Relaxed structures from a DFT study of interstitial Zn at the As core of the 90° Shockley partial in AlAs (F-43m)

They can include metastable forms and reference structures, such as a clean host or a free molecule. Learned potentials proposed many of the starting structures, and made any amorphous part.

The defect in the dipole's cell (Al288As288Zn), relaxed in r2SCAN:
577
Lattice="19.6482 -19.728 0.0167 22.0094 19.728 -0.0284 0 0 16.0645" pbc="T T T"
As 20.439 -16.859 0.018
Al 22.739 -16.03 0.017
As 15.687 -13.558 0.014
As 22.631 -13.57 0.008
Al 18.015 -12.734 0.015
As 10.988 -10.279 0.025
As 17.973 -10.272 0.008
Al 20.296 -9.453 0.004
As 20.323 -6.991 0.001
Al 29.486 -6.268 0.008
Al 8.609 -6.132 0.019
As 29.503 -3.828 -0.003
As 8.518 -3.676 0.021
As 36.258 -3.749 0.01
Al 3.821 -2.87 0.014
Al 1.128 0.414 0.02
Al 7.938 0.399 0.039
As 35.487 2.836 0.002
Al 30.652 3.588 0.031
Al 37.824 3.71 -0.002
Al 16.684 3.768 -0.008
As 30.66 6.079 0.028
As 16.75 6.211 -0.001
As 23.633 6.167 -0.009
Al 19.045 7.012 -0.008
Al 25.964 6.977 -0.004
Al 32.991 6.96 0.001
As 25.999 9.441 -0.003
As 19.062 9.464 -0.001
Al 14.447 10.247 0.018
Al 21.364 10.286 -0.008
Al 28.327 10.266 0.009
As 21.322 12.745 -0.008
As 28.299 12.732 -0.004
Al 16.705 13.523 -0.001
Al 23.631 13.564 -0.011
As 23.518 16.022 -0.018
Al 18.886 16.837 -0.015
Al 31.766 -2.975 0.126
As 3.459 -0.422 0.076
As 14.413 12.702 0.056
As 31.433 -0.549 0.201
Al 13.969 0.621 0.247
Al 11.649 0.609 1.36
Zn 33.17 0.45 1.489
As 12.252 -3.583 1.858
Al 24.34 0.419 1.918
As 10.97 2.936 1.92
As 16.987 -16.847 2.032
Al 19.302 -16.019 2.028
As 19.178 -13.562 2.021
As 26.07 -13.526 1.988
Al 14.498 -12.759 2.028
Al 21.489 -12.743 2.015
As 14.474 -10.28 2.016
As 21.441 -10.285 2.01
As 28.341 -10.271 1.989
Al 23.746 -9.463 2.007
Al 30.657 -9.507 2
Al 9.825 -9.41 2.034
Al 16.812 -9.447 2.018
As 30.647 -7.068 2
As 16.844 -6.979 2.019
As 23.756 -7.008 2.004
As 9.837 -6.918 2.024
Al 19.18 -6.161 2.01
Al 26.062 -6.214 1.998
Al 12.185 -6.066 1.953
As 26.12 -3.756 1.994
As 5.035 -3.678 2.03
As 19.309 -3.698 2.013
Al 28.419 -2.998 2.002
Al 35.157 -2.952 2.044
Al 21.646 -2.863 1.994
Al 14.691 -2.817 1.982
As 28.521 -0.523 1.998
As 35.194 -0.501 2.031
As 21.991 -0.412 1.977
Al 17.53 0.414 2.023
Al 39.373 0.431 1.998
As 4.233 2.866 2.004
As 17.764 2.875 1.999
As 24.695 2.866 1.982
Al 34.305 3.603 2.046
Al 20.065 3.709 1.998
Al 27.066 3.657 1.983
Al 6.496 3.754 1.964
Al 13.234 3.8 1.965
As 27.142 6.129 1.998
As 34.161 6.083 2.01
As 13.295 6.238 1.997
As 20.174 6.169 2
Al 29.488 6.935 2.033
Al 8.719 7.014 1.953
Al 15.598 7.005 2.005
Al 22.483 6.999 1.999
As 29.516 9.424 2.016
As 15.605 9.452 2.017
As 22.519 9.461 2.001
Al 17.902 10.268 2.005
Al 24.837 10.285 2.002
As 17.861 12.724 2.007
As 24.81 12.749 2.001
Al 20.156 13.554 2.002
Al 27.132 13.586 2.004
As 20.043 16.012 1.995
Al 22.335 16.846 1.99
As 22.033 19.303 1.995
Al 32.917 -6.197 2.081
Al 7.359 -2.797 2.062
As 15.26 -0.423 2.057
Al 4.661 0.42 2.06
As 31.811 2.694 2.103
As 32.861 -3.722 2.165
As 7.037 -0.347 2.181
Al 30.716 0.369 2.402
As 11.79 -0.392 3.67
Al 11.196 -2.763 3.927
Al 9.868 3.786 3.949
As 20.45 -16.855 4.037
Al 22.753 -16.028 4.033
As 22.634 -13.571 4.023
As 15.7 -13.547 4.035
Al 18.024 -12.729 4.029
Al 24.932 -12.747 4.013
As 10.988 -10.288 4.035
As 17.98 -10.271 4.022
As 24.882 -10.295 4.011
Al 20.3 -9.455 4.018
Al 27.185 -9.5 4
Al 13.313 -9.406 4.017
As 27.174 -7.06 4.004
As 20.325 -6.996 4.015
As 13.329 -6.918 3.994
Al 29.489 -6.343 4.007
Al 22.638 -6.17 4.011
Al 15.687 -6.124 4.025
Al 8.681 -6.015 4.034
As 29.476 -3.924 3.987
As 36.297 -3.755 4.046
As 15.787 -3.657 4.032
As 22.745 -3.711 4.008
As 8.713 -3.5 4.04
Al 3.8 -2.879 4.03
Al 18.166 -2.85 4.017
Al 25.056 -2.896 4.007
As 3.467 -0.425 4.024
As 25.28 -0.435 4.003
As 38.341 -0.413 4.045
Al 1.153 0.42 4.017
Al 14.084 0.393 4.032
Al 20.891 0.425 4.017
Al 27.554 0.412 3.984
As 28.217 2.813 4.021
As 14.323 2.867 3.958
As 21.204 2.877 4.002
As 7.568 3.012 3.998
Al 16.617 3.696 3.997
Al 23.533 3.708 3.991
Al 37.846 3.728 4.018
As 9.861 6.233 3.955
As 16.717 6.157 4.008
As 23.645 6.172 4
Al 32.993 6.949 4.026
Al 12.157 7.023 3.999
Al 19.019 6.981 4.006
Al 25.975 6.993 3.999
As 19.048 9.439 4.009
As 12.149 9.463 4.005
As 26.021 9.465 4.005
Al 14.453 10.251 4.021
Al 21.351 10.271 4.009
Al 28.353 10.307 4.013
As 14.43 12.7 4.043
As 21.314 12.73 4.009
As 28.36 12.795 4.006
Al 16.722 13.519 4.026
Al 23.622 13.554 4.007
As 23.504 16.012 4.002
Al 18.913 16.848 4.016
As 18.555 -0.407 4.072
Al 36.051 0.471 4.052
As 35.517 2.882 4.06
Al 30.651 3.563 4.15
As 30.659 6.056 4.053
Al 31.679 -3.01 4.209
Al 8.053 0.613 4.273
As 31.131 -0.596 4.736
Al 10.372 0.604 5.382
As 28.841 -0.635 5.779
As 34.861 -0.463 5.942
As 10.983 2.938 5.935
As 19.178 -13.559 6.04
As 26.066 -13.527 6.036
Al 14.523 -12.715 6.04
Al 21.491 -12.742 6.034
As 21.443 -10.283 6.028
As 28.338 -10.276 6.01
As 14.49 -10.249 6.023
Al 23.749 -9.461 6.017
Al 30.647 -9.5 6.032
Al 9.826 -9.411 6.04
Al 16.824 -9.437 6.029
As 30.638 -7.06 6.035
As 16.856 -6.977 6.021
As 23.762 -7.007 6.018
As 9.837 -6.919 6.038
Al 19.188 -6.161 6.023
Al 26.072 -6.223 6.014
Al 12.183 -6.065 6.021
As 26.137 -3.771 6.011
As 5.012 -3.709 6.029
As 19.311 -3.703 6.017
As 12.241 -3.578 6.02
Al 28.447 -3.056 5.988
Al 21.643 -2.868 6.019
Al 35.138 -2.93 6.031
Al 7.324 -2.814 6.032
As 21.974 -0.418 6.032
Al 24.273 0.446 6.021
Al 39.435 0.438 6.039
As 4.223 2.871 6.032
As 17.738 2.873 6.011
As 24.672 2.887 6.009
Al 13.268 3.731 5.974
Al 20.053 3.7 6.006
Al 27.029 3.705 6.005
Al 6.495 3.752 6.032
As 13.291 6.185 5.992
As 20.166 6.163 6.013
As 27.13 6.164 6.014
As 34.204 6.169 6.035
Al 8.719 7.006 5.975
Al 15.588 6.991 6.014
Al 22.479 6.99 6.008
Al 29.479 6.96 6.04
As 15.599 9.443 6.026
As 29.512 9.442 6.022
As 22.514 9.451 6.015
Al 17.903 10.249 6.019
Al 24.833 10.271 6.013
As 17.873 12.699 6.022
As 24.8 12.733 6.013
Al 20.163 13.548 6.021
Al 27.121 13.564 6.009
As 20.058 16.007 6.022
Al 22.349 16.848 6.021
As 22.101 19.312 6.03
As 16.991 -16.845 6.061
Al 19.306 -16.016 6.051
Al 32.935 -6.271 6.078
As 32.903 -3.825 6.137
Al 14.651 -2.793 6.059
As 6.761 -0.415 6.105
Al 4.49 0.409 6.074
Al 17.358 0.425 6.066
Al 34.308 3.711 6.072
As 14.977 -0.346 6.181
As 31.975 2.827 6.159
Al 32.616 0.443 6.414
As 10.229 -0.409 7.677
Al 10.835 -2.789 7.936
As 25.513 -0.419 7.937
Al 27.889 0.423 7.883
Al 35.965 0.389 7.936
Al 9.886 3.766 7.949
As 22.64 -13.561 8.043
Al 18.014 -12.731 8.048
Al 24.928 -12.702 8.03
As 17.976 -10.268 8.041
As 24.895 -10.252 8.028
Al 27.206 -9.46 8.018
Al 13.321 -9.426 8.035
Al 20.299 -9.45 8.036
As 13.358 -6.955 8.009
As 20.328 -6.987 8.034
As 27.221 -7.005 8.023
Al 22.647 -6.163 8.027
Al 29.531 -6.225 8.038
Al 8.609 -6.13 8.049
Al 15.706 -6.147 8.031
As 29.596 -3.758 8.027
As 36.277 -3.786 8.026
As 15.834 -3.691 8.026
As 22.77 -3.699 8.023
Al 18.188 -2.866 8.03
Al 25.09 -2.869 8.009
As 18.55 -0.422 8.025
As 38.28 -0.431 8.01
Al 20.859 0.432 8.018
As 7.633 2.874 8.012
As 21.187 2.882 8.02
As 28.237 2.858 7.986
As 14.403 3.019 8.01
Al 23.517 3.718 8.016
Al 37.817 3.714 8.041
Al 16.683 3.77 8.022
As 9.856 6.21 7.977
As 16.748 6.215 8.025
As 23.631 6.175 8.023
Al 12.161 6.984 8.002
Al 19.045 7.011 8.025
Al 25.961 6.986 8.027
Al 32.989 6.975 8.04
As 12.153 9.424 8.009
As 25.998 9.447 8.027
As 19.061 9.463 8.032
Al 14.451 10.229 8.041
Al 21.364 10.281 8.027
Al 28.327 10.269 8.032
As 21.325 12.739 8.031
As 28.3 12.734 8.023
Al 16.716 13.493 8.025
Al 23.635 13.559 8.027
As 23.525 16.017 8.028
Al 18.89 16.831 8.024
As 20.453 -16.855 8.062
Al 22.749 -16.023 8.055
As 15.686 -13.554 8.052
As 10.986 -10.267 8.056
As 8.518 -3.675 8.052
Al 3.828 -2.873 8.055
As 3.481 -0.423 8.129
Al 1.159 0.419 8.094
Al 7.941 0.399 8.071
As 35.492 2.831 8.061
Al 30.633 3.633 8.102
As 30.652 6.113 8.053
As 14.422 12.677 8.075
Al 31.913 -3.021 8.215
Al 13.969 0.621 8.278
As 32.474 -0.614 8.711
Al 11.648 0.608 9.392
As 34.748 -0.61 9.821
As 12.251 -3.579 9.891
As 28.799 -0.48 9.918
As 26.068 -13.528 10.021
Al 21.49 -12.737 10.048
As 14.472 -10.278 10.048
As 21.448 -10.278 10.041
As 28.333 -10.281 10.022
Al 23.755 -9.452 10.038
Al 30.648 -9.53 10.03
Al 16.809 -9.447 10.05
As 30.635 -7.097 10.031
As 23.777 -6.994 10.033
Al 19.181 -6.159 10.042
Al 26.085 -6.191 10.026
Al 12.186 -6.061 9.986
As 19.311 -3.696 10.044
As 26.175 -3.727 10.014
Al 35.14 -3.042 10.049
Al 21.647 -2.86 10.026
Al 28.481 -2.942 10.019
Al 14.689 -2.815 10.017
As 21.995 -0.408 10.011
Al 24.344 0.428 9.957
Al 39.327 0.427 10.035
As 4.238 2.865 10.041
As 10.969 2.934 9.952
As 17.761 2.881 10.032
As 24.686 2.877 10.012
Al 20.063 3.714 10.034
Al 27.053 3.678 10.018
Al 6.499 3.753 9.997
Al 13.234 3.797 9.998
As 27.138 6.147 10.029
As 34.15 6.081 10.037
As 13.295 6.234 10.029
As 20.172 6.173 10.035
Al 8.716 7.006 9.985
Al 15.599 6.999 10.036
Al 22.483 7.001 10.035
As 15.604 9.445 10.05
As 29.513 9.446 10.044
As 22.52 9.461 10.037
Al 17.901 10.263 10.042
Al 24.839 10.282 10.038
As 17.858 12.718 10.048
As 24.813 12.745 10.037
Al 20.153 13.548 10.038
Al 27.136 13.581 10.038
As 20.037 16.007 10.036
Al 22.329 16.845 10.029
As 22 19.301 10.037
As 16.991 -16.846 10.065
Al 19.305 -16.014 10.064
As 19.178 -13.557 10.053
Al 14.48 -12.759 10.058
Al 9.825 -9.4 10.066
As 16.845 -6.978 10.051
As 9.838 -6.91 10.056
Al 32.925 -6.315 10.129
As 5.041 -3.683 10.067
Al 7.365 -2.799 10.097
As 15.256 -0.42 10.093
Al 4.68 0.421 10.103
Al 17.523 0.419 10.061
As 31.761 2.782 10.144
Al 34.2 3.584 10.054
Al 29.481 6.965 10.063
As 32.884 -3.881 10.246
As 7.051 -0.349 10.218
Al 31.034 0.414 10.395
As 11.789 -0.391 11.705
Al 27.679 0.403 11.892
Al 24.931 -12.747 12.045
As 24.879 -10.295 12.043
Al 20.297 -9.457 12.048
Al 27.182 -9.502 12.032
Al 13.314 -9.4 12.048
As 27.171 -7.062 12.034
As 20.329 -6.996 12.044
As 13.331 -6.912 12.026
Al 29.486 -6.35 12.036
Al 22.644 -6.166 12.037
As 29.473 -3.932 12.008
As 22.762 -3.706 12.029
Al 25.078 -2.883 12.016
Al 11.197 -2.762 11.961
Al 18.167 -2.848 12.048
As 25.375 -0.426 11.992
As 38.113 -0.425 11.983
Al 1.149 0.419 12.039
Al 20.894 0.426 12.049
Al 35.727 0.405 11.988
As 28.208 2.828 12.042
As 14.322 2.868 11.992
As 21.204 2.879 12.036
As 35.461 2.855 12.043
As 7.569 3.009 12.031
Al 16.617 3.698 12.033
Al 23.534 3.71 12.027
Al 37.804 3.701 12.029
Al 9.869 3.781 11.983
As 9.859 6.227 11.988
As 16.716 6.159 12.045
As 23.647 6.173 12.036
Al 12.155 7.015 12.032
Al 19.018 6.983 12.042
Al 25.978 6.993 12.04
Al 32.991 6.963 12.047
As 19.045 9.441 12.048
As 12.146 9.452 12.038
As 26.023 9.464 12.042
Al 21.351 10.27 12.044
As 21.313 12.729 12.044
As 28.362 12.795 12.042
Al 23.622 13.552 12.04
As 23.504 16.009 12.034
Al 18.87 16.848 12.033
As 20.454 -16.856 12.067
Al 22.755 -16.026 12.066
As 15.68 -13.566 12.059
As 22.632 -13.57 12.055
Al 18.008 -12.74 12.058
As 10.989 -10.276 12.066
As 17.975 -10.279 12.053
Al 15.688 -6.121 12.057
Al 8.683 -6.015 12.07
As 36.261 -3.755 12.093
As 15.788 -3.655 12.065
As 8.715 -3.501 12.076
Al 3.801 -2.881 12.062
As 3.464 -0.428 12.053
As 18.557 -0.405 12.105
Al 14.081 0.395 12.067
Al 30.611 3.641 12.128
As 30.644 6.117 12.091
Al 14.456 10.218 12.068
Al 28.354 10.309 12.051
As 14.433 12.655 12.108
Al 16.707 13.514 12.064
Al 31.686 -3.048 12.231
Al 8.059 0.612 12.311
As 31.148 -0.628 12.662
Al 10.375 0.605 13.42
As 28.853 -0.645 13.757
As 28.332 -10.282 14.042
Al 23.742 -9.466 14.048
As 23.754 -7.011 14.047
Al 26.062 -6.226 14.042
As 26.122 -3.772 14.031
As 19.319 -3.703 14.044
Al 28.433 -3.067 14.006
Al 21.653 -2.868 14.04
As 22.008 -0.42 14.045
Al 24.32 0.433 14.016
Al 39.342 0.424 13.974
As 10.985 2.939 13.97
As 17.739 2.873 14.045
As 24.677 2.88 14.04
Al 13.269 3.733 14.01
Al 20.055 3.699 14.04
Al 27.034 3.687 14.036
As 13.29 6.186 14.028
As 20.167 6.162 14.047
Al 8.716 7.001 14.006
Al 22.481 6.988 14.044
As 22.515 9.45 14.049
Al 24.834 10.27 14.049
As 24.801 12.731 14.046
Al 20.154 13.555 14.049
Al 27.121 13.562 14.044
As 20.039 16.017 14.038
Al 22.333 16.852 14.038
As 22.037 19.313 14.011
As 16.969 -16.852 14.065
Al 19.291 -16.025 14.071
As 19.168 -13.566 14.068
As 26.064 -13.53 14.067
Al 14.521 -12.718 14.066
Al 21.483 -12.748 14.064
As 14.49 -10.251 14.052
As 21.436 -10.289 14.059
Al 30.641 -9.506 14.062
Al 9.828 -9.411 14.076
Al 16.824 -9.439 14.059
As 30.623 -7.07 14.07
As 16.858 -6.978 14.051
As 9.838 -6.92 14.073
Al 32.918 -6.278 14.121
Al 19.19 -6.161 14.051
Al 12.184 -6.064 14.055
As 5.013 -3.711 14.061
As 12.243 -3.577 14.055
Al 35.09 -2.922 14.084
Al 7.324 -2.815 14.065
Al 14.652 -2.792 14.092
As 34.784 -0.454 14.054
As 6.76 -0.416 14.137
Al 4.49 0.408 14.099
Al 17.361 0.425 14.098
As 4.223 2.869 14.063
As 31.956 2.864 14.12
Al 6.495 3.75 14.064
Al 34.288 3.711 14.068
As 27.134 6.152 14.053
As 34.204 6.169 14.055
Al 15.589 6.987 14.055
Al 29.477 6.967 14.088
As 15.6 9.437 14.077
As 29.511 9.447 14.066
Al 17.898 10.257 14.057
As 17.863 12.712 14.064
As 32.865 -3.835 14.189
As 14.979 -0.345 14.214
Al 32.504 0.469 14.346
As 10.227 -0.41 15.714
Al 27.91 0.384 15.897
Al 27.19 -9.482 16.049
As 13.359 -6.959 16.041
Al 25.08 -2.875 16.036
Al 10.834 -2.79 15.969
As 18.563 -0.425 16.05
As 25.511 -0.429 15.96
As 38.334 -0.425 16.013
Al 20.878 0.425 16.035
Al 36.036 0.401 15.993
As 28.254 2.825 16.019
As 7.633 2.875 16.044
As 14.404 3.019 16.044
Al 23.524 3.708 16.047
Al 9.886 3.768 15.983
As 9.856 6.213 16.01
Al 12.16 6.99 16.036
As 12.152 9.432 16.043
Al 24.92 -12.713 16.061
As 24.88 -10.267 16.06
Al 13.322 -9.432 16.065
As 27.183 -7.036 16.056
Al 22.641 -6.168 16.058
Al 15.708 -6.149 16.062
As 15.838 -3.693 16.056
As 22.762 -3.704 16.052
Al 18.194 -2.868 16.058
As 21.192 2.876 16.051
